DFT results

crystal	system	method	remark	C_Q(¹⁷O) [MHz]
low-density a-InGaZnO$_4$ (ρ = 5.53 g/cm³)	O atom (bonded to 1 In, 1 Ga and 1 Zn; 3.34 Å from the defect) at an O vacancy holding one H (charge -1; as H on metal; the missing O was bonded to 4 In; nearest metals In at 1.9 Å, In at 2.0 Å, In at 2.5 Å, In at 2.7 Å and Ga at 3.6 Å)	LAK on r2SCAN geometries	such values missed their lab check; a learned potential made the glass; metals trap two of the electrons, and in HSE06 such forms are almost never as stable as charge +1; includes a lasting rearrangement of the glass	5.22
amorphous In-Ga-Zn-O (In:Ga:Zn = 3:1:2)	O atom (bonded to 2 In, 1 Ga and 1 Zn; 3.05 Å from the defect) at an O vacancy (charge 0; the missing O was bonded to 1 In, 1 Ga and 2 Zn; nearest metals Ga at 1.7 Å, Zn at 1.8 Å, Zn at 1.9 Å, In at 2.6 Å and Ga at 3.3 Å)	HSE06 on r2SCAN geometries	such values missed their lab check; a learned potential made the glass	3.57
In-Zn-O in the amorphous phase (In:Zn at. ratio 1:1)	O atom (bonded to 1 In and 2 Zn; 2.94 Å from the defect) at interstitial H (charge +1; as a hydroxyl; nearest metals In at 2.6 Å, Zn at 2.6 Å, In at 2.7 Å, In at 2.9 Å and In at 3.0 Å)	HSE06 on r2SCAN geometries	such values missed their lab check; a learned potential made the glass; includes a lasting rearrangement of the glass	4.80
amorphous In-Ga-Zn oxide (In:Ga:Zn = 3:2:1)	O atom (bonded to 2 In and 2 Ga at 1.86 to 2.51 Å), defect-free, quenched sample 1	LAK on r2SCAN geometries	such values missed their lab check; a learned potential made the glass	3.51
amorphous In-Ga-Zn oxide (In:Ga:Zn = 1:2:1)	O atom (bonded to 3 Ga; 2.56 Å from the defect) at interstitial H (charge +1; as a hydroxyl; nearest metals Ga at 2.4 Å, Ga at 2.4 Å, Ga at 2.7 Å, Ga at 2.8 Å and Ga at 3.2 Å)	HSE06 on r2SCAN geometries	such values missed their lab check; a learned potential made the glass; includes a lasting rearrangement of the glass	5.02
amorphous In-Ga-Zn oxide (In:Ga:Zn = 1:3:2)	O atom (bonded to 2 Ga and 1 Zn at 1.85 to 1.93 Å), defect-free, quenched sample 5	LAK on r2SCAN geometries	such values missed their lab check; a learned potential made the glass	5.49